Calculated properties

harmonic transition-state theory on r2SCAN+rVV10//rev-vdW-DF2 predicts that CH3CC(a) → CH2CC(a) + H(a) on the Si-terminated (10-12) face of TaSi2 (remark: the same calculation in rev-vdW-DF2 missed its lab check on barriers) has a log10(k_f/s⁻¹) at 200 °C of -0.5, a log10(k_f/s⁻¹) at 300 °C of 1.8, a log10(k_f/s⁻¹) at 400 °C of 3.5 and a log10(k_rev/s⁻¹) at 300 °C, per site at unit coverages of 5.1.
harmonic transition-state theory on optB88-vdW//rev-vdW-DF2 predicts that the reaction Al(C2H5)3* + IrF6* → Al(C2H5)3F* + IrF5* on the Al/Ir-terminated IrAl(110) surface (remark: the same calculation in rev-vdW-DF2 missed its lab check on barriers; a bond is so stretched that an adsorbate may be little more than its pieces; the surface itself rearranges; the barrier may be far too high, as the path may not begin at the reactant's lowest pose; only an estimate, as no saddle converged) has a 200 °C forward rate constant per site at unit coverages, log10(k/s⁻¹) of 1.8, a 300 °C forward rate constant per site at unit coverages, log10(k/s⁻¹) of 3.5 and a 400 °C forward rate constant per site at unit coverages, log10(k/s⁻¹) of 4.7.
harmonic transition-state theory on optB88-vdW//rev-vdW-DF2 predicts that the reaction SiH4* + Cl* → SiH3* + HCl* on Si-terminated C49-TiSi2(021) (axes a < c < b) (remark: the same calculation in rev-vdW-DF2 missed its lab check on barriers; DFT didn't follow the whole path) has a 200 °C forward rate constant per site at unit coverages, log10(k/s⁻¹) of 2.2, a 300 °C forward rate constant per site at unit coverages, log10(k/s⁻¹) of 4.0, a 400 °C forward rate constant per site at unit coverages, log10(k/s⁻¹) of 5.3 and a log10(k_rev/s⁻¹) at 300 °C, per site at unit coverages of 8.1.
harmonic transition-state theory on optB88-vdW//rev-vdW-DF2 predicts that the reaction SiI2CH3* → SiICH3* + I* on Cu(111) (remark: the same calculation in rev-vdW-DF2 missed its lab check on barriers; the saddle is mainly another motion than the bond's breaking; further bonds break past the saddle) has a log10(k_f/s⁻¹) at 200 °C of 7.2, a log10(k_f/s⁻¹) at 300 °C of 8.5, a log10(k_f/s⁻¹) at 400 °C of 9.4 and a log10(k_rev/s⁻¹) at 300 °C, per site at unit coverages of 13.1.
harmonic transition-state theory on r2SCAN+rVV10//rev-vdW-DF2 gives the reaction cyclo[C(CC)CHCHCHCHCH]* → cyclo[C(CC)CCHCHCHCH]* + H* on Ru(10-15) (remark: the same calculation in rev-vdW-DF2 missed its lab check on barriers) a log10(k_f/s⁻¹) at 200 °C of 6.5, a log10(k_f/s⁻¹) at 300 °C of 7.6, a log10(k_f/s⁻¹) at 400 °C of 8.4 and a log10(k_rev/s⁻¹) at 300 °C, per site at unit coverages of 6.6.
harmonic transition-state theory on r2SCAN+rVV10//rev-vdW-DF2 gives the reaction Al(CH3)2* + ScCl3* → Al(CH3)2Cl* + ScCl2* on the Al/Sc-terminated Al3Sc(111) surface (remark: the same calculation in rev-vdW-DF2 missed its lab check on barriers; the saddle is only one stage's, and another may be higher; DFT didn't follow the whole path) a 200 °C forward rate constant per site at unit coverages, log10(k/s⁻¹) of 0.6, a 300 °C forward rate constant per site at unit coverages, log10(k/s⁻¹) of 2.6, a 400 °C forward rate constant per site at unit coverages, log10(k/s⁻¹) of 4.1 and a log10(k_rev/s⁻¹) at 300 °C, per site at unit coverages of 10.0.
harmonic transition-state theory on optB88-vdW//rev-vdW-DF2 gives the reaction 2 NH2* → NH3* + NH* on Mo/N-terminated β-Mo2N(001) (remark: the same calculation in rev-vdW-DF2 missed its lab check on barriers; the barrier may be too low, as DFT didn't follow the whole path) a 200 °C forward rate constant per site at unit coverages, log10(k/s⁻¹) of 6.6, a 300 °C forward rate constant per site at unit coverages, log10(k/s⁻¹) of 7.8 and a 400 °C forward rate constant per site at unit coverages, log10(k/s⁻¹) of 8.5.
harmonic transition-state theory on rev-vdW-DF2 predicts that the reaction TiCp2* → Ti(cyclo[CCHCHCHCH])(Cp)* + H* on Al-terminated Al3Ti(110) (remark: this method missed its lab check on barriers; a bond is so stretched that an adsorbate may be little more than its pieces; the barrier may be too low, as DFT didn't follow the whole path) has a log10(k_f/s⁻¹) at 200 °C of 6.6, a log10(k_f/s⁻¹) at 300 °C of 7.7 and a log10(k_f/s⁻¹) at 400 °C of 8.4.
harmonic transition-state theory on RPBE//rev-vdW-DF2 gives the Rh(111) surface reaction cyclo[CH2CH2CH2CHCHCH]* → 1,3-cyclohexadiene* + H* (chd: 1,3-cyclohexadiene) a log10(k_f/s⁻¹) at 200 °C of 7.1, a log10(k_f/s⁻¹) at 300 °C of 8.1, a log10(k_f/s⁻¹) at 400 °C of 8.9 and a log10(k_rev/s⁻¹) at 300 °C, per site at unit coverages of 7.1.
harmonic transition-state theory on optB88-vdW//rev-vdW-DF2 gives the reaction hfac* + O* → CF3C(O)CC(CF3)O* + OH* on Ir(111) (hfac: hexafluoroacetylacetonate) (remark: the same calculation in rev-vdW-DF2 missed its lab check on barriers) a 200 °C forward rate constant per site at unit coverages, log10(k/s⁻¹) of 2.4, a 300 °C forward rate constant per site at unit coverages, log10(k/s⁻¹) of 4.3, a 400 °C forward rate constant per site at unit coverages, log10(k/s⁻¹) of 5.7 and a log10(k_rev/s⁻¹) at 300 °C, per site at unit coverages of 4.9.
harmonic transition-state theory on r2SCAN+rVV10//rev-vdW-DF2 predicts that HBr* dissociation to Br* and H* on the Mo(111) surface (remark: the same calculation in rev-vdW-DF2 missed its lab check on barriers; the saddle is mainly another motion than the bond's breaking) has a log10(k_f/s⁻¹) at 200 °C of 12.7, a log10(k_f/s⁻¹) at 300 °C of 12.8, a log10(k_f/s⁻¹) at 400 °C of 12.8, a log10(k_rev/s⁻¹) at 300 °C, per site at unit coverages of -11.3 and a log10 of the reactive sticking probability at 300 °C of 0.0.
harmonic transition-state theory on RPBE//rev-vdW-DF2 gives the reaction AlH2(acac)* → AlH(acac)* + H* on Al-terminated RuAl(100) (acac: acetylacetonate) a log10(k_f/s⁻¹) at 200 °C of 7.4, a log10(k_f/s⁻¹) at 300 °C of 8.5, a log10(k_f/s⁻¹) at 400 °C of 9.3, a log10(k_rev/s⁻¹) at 300 °C, per site at unit coverages of 9.8 and a log10 of the reactive sticking probability at 300 °C of -0.2.